Computed values

formula & symmetry & functional & reflectance (450 nm) [%] & reflectance (550 nm) [%] & reflectance (633 nm) [%] & reflectance (650 nm) [%] \\
\hline
Pd2AgZn2 & P4/mbm & r2SCAN meta-GGA & 56 & 52 & 63 & 64 \\